PBEsol gives Sc₂Al₃Ge in R3̄m (remark: doubtful) a Drude plasma energy (in the basal plane) of 3.116 eV.